{"compound": "Cl at the Cu/rock-salt TaN coincidence interface (Cu(111) ∥ TaN(111), Ta-terminated)", "system": "1 solute per 0.72 nm², 13:9 surface unit cell match, twist angle 13.9°, TaN strain -2.3% and -2.3%", "method": "DFT-PBEsol", "remark": "the same calculation in r2SCAN missed its lab check; an idealized interface, with no sites tried inside the TaN; the partner has distorted; the conductor would break within itself first", "Rice-Wang change in the work of separation per solute atom (negative if embrittling) (solute on the Cu fracture surface) [eV]": -3.02}
{"compound": "interstitial C at the coincidence interface of tetragonal MoSi2(110) with β-Si3N4(0001)", "system": "1 solute per 0.53 nm², 3:1 surface unit cell match, twist angle 29.9°, Si3N4 strain 3.1% and 2.8%", "method": "DFT (r2SCAN)", "remark": "this method missed its lab check; an idealized interface, with no sites tried inside the Si3N4; the fracture surfaces are metastable; includes a transfer of charge that parted faces wouldn't have", "Rice-Wang change in the work of separation per solute atom (negative if embrittling) (solute on the Si3N4 fracture surface) [eV]": 1.40, "change in the work of separation per area (solute on the Si3N4 fracture surface) [J/m²]": 0.42}
{"compound": "P at the Sc site in the (111)-oriented Al3Sc/TiN coincidence-lattice interface with Ti-terminated TiN", "system": "1 solute per 0.87 nm², 1:4 surface unit cell match, twist angle 0°, TiN strain -3.4% and -3.4%", "method": "DFT-PBEsol", "remark": "the same calculation in r2SCAN missed its lab check; an idealized interface, with no sites tried inside the TiN; the conductor would break within itself first", "Rice-Wang change in the work of separation per solute atom (negative if embrittling) (solute on the Al3Sc fracture surface) [eV]": 1.02}
{"compound": "H segregant at the N-terminated Rh(111)/WC-type TaN(0001) coincidence interface", "system": "1 solute per 1.00 nm², 16:13 surface unit cell match, twist angle 13.9°, TaN strain 1.5% and 1.5%", "method": "DFT (r2SCAN)", "remark": "this method missed its lab check; an idealized interface, with no sites tried inside the TaN; the host has moments that may be an artifact; the fracture surfaces are metastable", "Rice-Wang change in the work of separation per solute atom (negative if embrittling) (solute on the Rh fracture surface) [eV]": -0.68, "change in the work of separation per area (solute on the Rh fracture surface) [J/m²]": -0.11}
{"compound": "Ni substituting for Al at the Σ5 (210)[001] symmetric tilt grain boundary in L1_2-Al3Sc", "system": "solute coverage of one atom per 1.12 nm²", "method": "RPBE", "remark": "not checked against measurements", "Rice-Wang change in the work of separation per solute atom (negative if embrittling) (solute at its most stable site on either fracture surface) [eV]": 0.98}
{"compound": "interfacial Cl at coincident Cu(111)/Ti(0001)", "system": "A = 0.66 nm² per solute, coincidence lattice of 4:3 surface meshes, azimuthal rotation 30°, Ti strained by -0.6% and -0.6%", "method": "RPBE", "remark": "the same calculation in r2SCAN missed its lab check; an idealized interface, with no sites tried inside the Ti; a lower, rearranged form isn't counted; the conductor would break within itself first", "Rice-Wang change in the work of separation per solute atom (negative if embrittling) (solute on the Cu fracture surface) [eV]": -2.14}
{"compound": "interstitial N at the metastable form of the coincidence interface of C54 TiSi2(001) with N-terminated wurtzite AlN(000-1)", "system": "one solute atom per 0.79 nm², matched at 4:9 surface cells, rotated by 0.1°, AlN strained by 2.5% and 1.9%, with a the shortest axis and c the longest", "method": "DFT-PBEsol", "remark": "the same calculation in r2SCAN missed its lab check; an idealized interface, with no sites tried inside the AlN; the clean interface may be only metastable; the conductor would break within itself first; includes a transfer of charge that parted faces wouldn't have", "Rice-Wang change in the work of separation per solute atom (negative if embrittling) (solute on the AlN fracture surface) [eV]": 1.36}
{"compound": "C solute at the Ru(0001)∥BLG coincidence-lattice interface", "system": "area per solute 0.82 nm², commensurate at 13:16 surface cells, twist angle of 13.9°, in-plane strains of -1% and -1% in the graphene", "method": "RPBE+D4", "remark": "the same calculation in r2SCAN missed its lab check; an idealized interface, with no sites tried inside the graphene", "Rice-Wang change in the work of separation per solute atom (negative if embrittling) (solute on the graphene fracture surface) [eV]": 5.42}
{"compound": "Sn at the Σ19 (116)[1-10] symmetric tilt grain boundary in bcc Mo", "system": "one solute atom per 0.61 nm²", "method": "DFT (r2SCAN)", "remark": "only its sign was checked against measurements", "Rice-Wang change in the work of separation per solute atom (negative if embrittling) (solute at its most stable site on either fracture surface) [eV]": -1.71, "change in the work of separation per area (solute at its most stable site on either fracture surface) [J/m²]": -0.45}
{"compound": "B segregant at the Ta-terminated Mo(110)/WC-type TaN(0001) coincidence interface", "system": "1 solute per 1.05 nm², 15:14 surface unit cell match, twist angle 0.4°, TaN strain 1.4% and -0.7%", "method": "RPBE", "remark": "the same calculation in r2SCAN missed its lab check; an idealized interface, with no sites tried inside the TaN", "Rice-Wang change in the work of separation per solute atom (negative if embrittling) (solute on the TaN fracture surface) [eV]": 0.19}
{"compound": "interfacial F at coincident Cu(111)/Ru(0001)", "system": "A = 0.72 nm² per solute, coincidence lattice of 13:12 surface meshes, azimuthal rotation 16.1°, Ru strained by -2.7% and -2.7%", "method": "DFT-PBEsol", "remark": "the same calculation in r2SCAN missed its lab check; an idealized interface, with no sites tried inside the Ru; the conductor would break within itself first", "Rice-Wang change in the work of separation per solute atom (negative if embrittling) (solute on the Ru fracture surface) [eV]": -2.03}
{"compound": "Zr at the Σ3 (112)[1-10] symmetric tilt grain boundary in fcc Cu", "system": "one solute atom per 0.63 nm²", "method": "DFT-PBEsol", "remark": "only its sign in r2SCAN was checked against measurements", "Rice-Wang change in the work of separation per solute atom (negative if embrittling) (solute at its most stable site on either fracture surface) [eV]": 0.24}